First-principles data

[r2SCAN] Sr2SnGe2 [P4/mbm]: ρ × λ (worst axis) = 25.4 ×10⁻¹⁶ Ω m²
[r²SCAN+U] Fr₃Mn₂O₈ [#166]: avg. Bader vol. (Fr) = 37.7 Å^3, avg. Bader vol. (Mn) = 7.4 Å^3, avg. Bader vol. (O) = 17.9 Å^3
[r²SCAN+U] KFeAlF₆ [#15]: enthalpy of formation = -3.27 eV per atom
[r²SCAN+rVV10] Na₂CaPbCl₆ [#146]: nearest-neighbour Na–Cl distance = 2.71 Å, nearest-neighbour Ca–Cl distance = 2.72 Å, nearest-neighbour Pb–Cl distance = 2.86 Å